First-principles data

## monoclinic Cu$_{5}$Ru (C2/m, No. 12), point defect Vac$_{\mathrm{Cu}}$[0] (next to 12 Cu), 30-atom cell, Ru-rich
DFT-PBEsol results
defect formation energy: 1.32 eV

## monoclinic TlThTe$_{2}$Br (010) (P2$_{1}$/m, No. 11), 6.7 Å film
DFT-HSE06 results
theoretical direct band gap: 1.910 eV

## tetragonal Pt$_{2}$Rh$_{2}$TiScMg$_{2}$ (P$\bar{4}$2m, No. 111)
DFT-r2SCAN results
atomic volume: 15.5 Å3/atom

## orthorhombic VTi$_{2}$Si$_{2}$Ge (010) (Cmmm, No. 65), 6.4 Å film
r²SCAN+rVV10 results
remark: doubtful
net magnetization: 0.12 μ_B/atom

## rhombohedral Cu$_{3}$Au$_{2}$ (0001) (R$\bar{3}$m, No. 166), 14.3 Å film
DFT-r2SCAN results
E$_{surf}$: 1.31 J/m2
observed: Cu0.6Au0.4 (alloy): mean surface energy = 0.93 J/m² (1123 K)

## tetragonal Pt$_{2}$TiZrSi$_{2}$ (P$\bar{4}$m2, No. 115), point defect N$_{\mathrm{Si}}$ (site 2 of 2), 1 in 8
PET-OMat-S (machine-learned potential) results
substitution energy E$_{sub}$: 3.53 eV

## Heusler FeCo2Ge (Fm-3m)
r²SCAN+rVV10 results
electronic density of states near the Fermi level (within about 0.4 eV): 0.250 states/eV per atom
degree of spin polarisation around E$_{F}$: 18.53 %
largest local spin magnetic moment μ$_{spin}$: 3.139 μB

## rhombohedral Cd$_{3}$Mg$_{2}$S$_{3}$Se$_{2}$ (11$\bar{2}$0) (R3m, No. 160), 8.3 Å film
DFT-PBEsol results
CBM depth below vacuum: 4.04 eV

## orthorhombic BiFeO$_{4}$ (Cmmm, No. 65), point defect H$_{\mathrm{i}}$[0], 24-atom cell
PBEsol+DMFT results
maximum long-time d-shell magnetic moment in the paramagnetic phase: 4.653 μB
max. d-shell μ$_{inst}$: 4.689 μB

## tetragonal CuIr$_{3}$ (P4/mmm, No. 123), point defect Vac$_{\mathrm{Cu}}$[0], 32-atom cell, Cu-rich
DFT-r2SCAN results
defect formation energy: 1.72 eV

## orthorhombic SnTa$_{2}$Se$_{4}$ (100) (Imm2, No. 44), 8.5 Å film
DFT-PBEsol results
E$_{surf}$: 1.01 J/m2

## monoclinic CrTi$_{2}$Hf$_{2}$N$_{4}$ (Cm, No. 8)
DFT-HSE06 results
remark: doubtful: it includes the strain energy of another functional's geometry
E$_{f}$: -1.42 eV atom⁻¹

## ScTiVIr2 (I-4m2)
DFT-PBEsol results
remark: doubtful: it relaxed to a cell whose proportions differ from the given one's by over 8%
electronic density of states near the Fermi level (within about 0.4 eV): 0.814 states/eV per atom
Voigt–Reuss–Hill shear modulus: 42.24 GPa
aggregate Young's modulus Y (VRH): 117.4 GPa
isotropic Poisson ratio (VRH): 0.390
longitudinal sound velocity v$_{l}$ (polycrystalline): 4.824 km s⁻¹
polycrystalline transverse sound velocity: 2.049 km s⁻¹

## tetragonal AlFeGe (P4$_{2}$/mmc, No. 131), point defect Co$_{\mathrm{Fe}}$, 1 in 8
DFT-r2SCAN results
electronic density of states near the Fermi level (within about 0.4 eV): 0.597 states/eV per atom

## rhombohedral Bi$_{6}$Ag$_{13}$Mn$_{2}$O$_{18}$ (R3m, No. 160), close pair
DFT-PBEsol results
electronic density of states near the Fermi level (within about 0.4 eV): 0.164 states/eV per atom
degree of spin polarisation around E$_{F}$: 20.19 %
total spin moment per cell: 4.713 μB
largest local spin magnetic moment μ$_{spin}$: 1.875 μB
E$_{int}$ of the pair (< 0 for attraction): 0.714 eV

## orthorhombic V$_{2}$TiHfO$_{8}$ (Imm2, No. 44), point defect Va$_{\mathrm{V}}$[0] (site 1 of 2), 36-atom cell
DFT-HSE06 results
total spin moment per cell: 1 μB
largest local spin magnetic moment μ$_{spin}$: 0.784 μB

## orthorhombic ordered Mg$_{0.5}$Zn$_{0.5}$S (Pna2$_{1}$, No. 33), point defect O$_{\mathrm{S}}$ (site 2 of 2), 1 in 16
evGW0@r²SCAN results
theoretical largest E$_{g}$ near the Fermi energy: 4.327 eV
theoretical gap between the highest occupied and lowest unoccupied levels: 4.327 eV

## NiCu3 (P-6m2), (11-20) surface, 5.0 Å film
DFT (LDA) results
electronic density of states near the Fermi level (within about 0.2 eV): 0.752 states/eV per atom
degree of spin polarisation around E$_{F}$: -39.89 %
largest local spin magnetic moment μ$_{spin}$: 0.384 μB

## Hf6CN5 (C2/m), (100) surface, 13.5 Å film
DFT-r2SCAN results
remark: doubtful: it includes the strain energy of another functional's geometry
E$_{surf}$: 1.52 J/m2

## orthorhombic ReWNb$_{2}$Se$_{8}$ (Pmm2, No. 25), point defect Bi$_{\mathrm{Re}}$, 1 in 4
rVV10 results
remark: doubtful
total spin moment per cell: 0.000 μB

## hexagonal Ni$_{6}$TiGe$_{6}$ (10$\bar{1}$1) (P6/mmm, No. 191), 11.3 Å film
DFT-r2SCAN results
electronic density of states near the Fermi level (within about 0.2 eV): 0.695 states/eV per atom
degree of spin polarisation around E$_{F}$: -5.71 %
largest local spin magnetic moment μ$_{spin}$: 0.210 μB

## monoclinic SnZrHf$_{2}$S$_{8}$ (Pm, No. 6)
HSE06+D3(BJ) results
theoretical E$_{g}$: 1.36 eV

## hexagonal InSc$_{2}$N (10$\bar{1}$0) (P6$_{3}$/mmc, No. 194), 11.2 Å film
DFT-r2SCAN results
nearest-neighbor distance averaged over all atoms: 2.411 Å
film thickness measured between the outermost atomic centers: 10.44 Å
separation of the closest pair of atoms: 2.095 Å

## tetragonal AgH$_{4}$WNS$_{4}$ (I$\bar{4}$, No. 82), point defect Si$_{\mathrm{N}}$, 1 in 4
rev-vdW-DF2 results
substitution energy E$_{sub}$: 3.45 eV